Computed values

InAl3As4 in P-43m, Ir on Al's site, an ordered alloy by DD-RSH-CAM => lowest stable charge -2 e
tantalum(V) nitride in #63, Pd_Ta, 4c site, 6-fold coordinated by nitrogen, average site–N distance 2.08 Å by DFT-HSE06 (remark: a lower state may be missing; a further charge may be stable) => lowest stable charge -3 e
magnesium aluminate spinel in #227, Gd_Mg by DD-RSH-CAM (remark: a lower state may be missing; a further charge may be stable; this method missed its lab check) => lowest stable charge -1 e
α-arsenic triselenide, Cd_As, 4e Wyckoff site, 3 Se neighbours, mean distance 2.42 Å by r2SCAN+rVV10 with HSE06 band edges (remark: this method missed its lab check) => lowest stable charge -1 e
silicon carbodiimide nitride in #41, Hf_Si by r2SCAN with HSE06 band edges (remark: the carriers may be the host's own; a charge may not be stable; a further charge may be stable) => lowest stable charge -2 e
Al7BN8 in Cm, Er on Al's site, an ordered alloy, on the 4b site with 4 N neighbours at a mean 1.90 Å by r2SCAN with HSE06 band edges (remark: the carriers may be the host's own; a further charge may be stable) => lowest stable charge 0.00 e
orthorhombic lead zirconate, Co_i by r2SCAN with HSE06 band edges (remark: a lower state may be missing; a charge may not be stable; a further charge may be stable) => lowest stable charge -3 e
wurtzite BeO in P63mc, Au on Be's site by DD-RSH-CAM (remark: a further charge may be stable; this method missed its lab check) => lowest stable charge -3 e
ScAl7N8 in #8, Re_Al, ordered alloy, Wyckoff position 2a, coordinated by 4 N at an average distance of 1.91 Å by DFT-HSE06 (remark: a charge may not be stable) => lowest stable charge -3 e
inverse spinel zinc orthostannate in #91, N_i by r2SCAN with HSE06 band edges (remark: a lower state may be missing; a further charge may be stable; a charge may not be stable) => lowest stable charge -1 e
orthorhombic antimony selenide, Ag_i by DD-RSH-CAM (remark: a lower state may be missing; this method missed its lab check) => lowest stable charge -1 e
B-niobium pentoxide in #15, Pt_Nb by DFT-HSE06 (remark: a lower state may be missing; a further charge may be stable) => lowest stable charge -3 e
InAl7N8 in Cm, interstitial Pd, an ordered alloy by DD-RSH-CAM (remark: a lower state may be missing; a further charge may be stable; this method missed its lab check) => lowest stable charge 0.00 e
ZrSiO4 in I41/amd, W on Zr's site by DFT-HSE06 (remark: the carriers may be the host's own; a charge may not be stable) => lowest stable charge -1 e
zincblende cadmium telluride, C_Cd by r2SCAN+rVV10 with HSE06 band edges => lowest stable charge 0.00 e
YAG (Y3Al5O12) in Ia-3d, Br on O's site by r2SCAN with HSE06 band edges (remark: a further charge may be stable; this method missed its lab check) => lowest stable charge 0.00 e
BiSbTe3 in #10, Ru_i, ordered phase of the alloy by DFT-HSE06 (remark: a lower state may be missing; a charge may not be stable; this method missed its lab check) => lowest stable charge -2 e